Calculated properties

r2SCAN gives TiCuIn (space group #63) an average atomic basin volume of titanium from Bader analysis of 12.6 Å3, an average atomic basin volume of copper from Bader analysis of 15.6 Å3 and an average atomic basin volume of indium from Bader analysis of 21.0 Å3. r2SCAN gives Hf₆C₂N₃ (space group #162) an average atomic basin volume of hafnium from Bader analysis of 13.6 Å3, an average atomic basin volume of carbon from Bader analysis of 12.5 Å3 and an average atomic basin volume of nitrogen from Bader analysis of 12.2 Å3. r2SCAN gives HfTiAg (space group P4/nmm) an average atomic basin volume of hafnium from Bader analysis of 20.1 Å3, an average atomic basin volume of titanium from Bader analysis of 14.8 Å3 and an average atomic basin volume of silver from Bader analysis of 21.2 Å3. r²SCAN+rVV10 gives CsZnSnCl₅ (space group #15) an average atomic basin volume of cesium from Bader analysis of 38.7 Å3, an average atomic basin volume of zinc from Bader analysis of 12.7 Å3, an average atomic basin volume of tin from Bader analysis of 22.8 Å3 and an average atomic basin volume of chlorine from Bader analysis of 34.8 Å3. r2SCAN predicts that Mg₂Au₅Zn (space group #55) has an average atomic basin volume of magnesium from Bader analysis of 5.5 Å3, an average atomic basin volume of gold from Bader analysis of 22.5 Å3 and an average atomic basin volume of zinc from Bader analysis of 11.9 Å3. r2SCAN predicts that Y₃Co₈Ni (space group #166) has an average atomic basin volume of yttrium from Bader analysis of 14.6 Å3, an average atomic basin volume of cobalt from Bader analysis of 14.6 Å3 and an average atomic basin volume of nickel from Bader analysis of 15.9 Å3. r²SCAN+rVV10 predicts that RbLaMgCl₆ (space group #163) has an average atomic basin volume of rubidium from Bader analysis of 29.0 Å3, an average atomic basin volume of lanthanum from Bader analysis of 21.0 Å3, an average atomic basin volume of magnesium from Bader analysis of 5.5 Å3 and an average atomic basin volume of chlorine from Bader analysis of 36.2 Å3. r2SCAN gives ScGa2 (space group Cmmm) an average atomic basin volume of scandium from Bader analysis of 11.6 Å3 and an average atomic basin volume of gallium from Bader analysis of 20.7 Å3. r2SCAN predicts that BaNi₂Rh (space group #166) has an average atomic basin volume of barium from Bader analysis of 27.8 Å3, an average atomic basin volume of nickel from Bader analysis of 15.7 Å3 and an average atomic basin volume of rhodium from Bader analysis of 23.2 Å3. r2SCAN predicts that BiBO (space group #29) has an average atomic basin volume of bismuth from Bader analysis of 17.0 Å3, an average atomic basin volume of boron from Bader analysis of 1.2 Å3 and an average atomic basin volume of oxygen from Bader analysis of 11.3 Å3. r²SCAN+rVV10 gives TlNbH₂Cl₈ (space group #2) an average atomic basin volume of thallium from Bader analysis of 30.0 Å3, an average atomic basin volume of niobium from Bader analysis of 10.7 Å3, an average atomic basin volume of hydrogen from Bader analysis of 3.7 Å3 and an average atomic basin volume of chlorine from Bader analysis of 29.7 Å3. r2SCAN predicts that Ca₅Ga₂Al₃Sn (space group #187) has an average atomic basin volume of calcium from Bader analysis of 15.9 Å3, an average atomic basin volume of gallium from Bader analysis of 35.4 Å3, an average atomic basin volume of aluminum from Bader analysis of 20.6 Å3 and an average atomic basin volume of tin from Bader analysis of 57.3 Å3. r2SCAN predicts that breathing pyrochlore CuGaCr₄S₈ has an average atomic basin volume of copper from Bader analysis of 14.0 Å3, an average atomic basin volume of gallium from Bader analysis of 12.7 Å3, an average atomic basin volume of chromium from Bader analysis of 9.6 Å3 and an average atomic basin volume of sulfur from Bader analysis of 22.6 Å3. r²SCAN+U predicts that Mn₂Ti₃Nb(PO₄)₆ (space group #146) has an average atomic basin volume of manganese from Bader analysis of 11.7 Å3, an average atomic basin volume of titanium from Bader analysis of 8.1 Å3, an average atomic basin volume of niobium from Bader analysis of 9.0 Å3, an average atomic basin volume of phosphorus from Bader analysis of 2.8 Å3 and an average atomic basin volume of oxygen from Bader analysis of 15.8 Å3. r²SCAN+rVV10 predicts that CrSn₄Se₈ (space group #166) has an average atomic basin volume of chromium from Bader analysis of 11.3 Å3, an average atomic basin volume of tin from Bader analysis of 18.4 Å3 and an average atomic basin volume of selenium from Bader analysis of 30.2 Å3. r2SCAN gives Ta₂CuZn (space group #99) an average atomic basin volume of tantalum from Bader analysis of 17.0 Å3, an average atomic basin volume of copper from Bader analysis of 13.6 Å3 and an average atomic basin volume of zinc from Bader analysis of 13.7 Å3.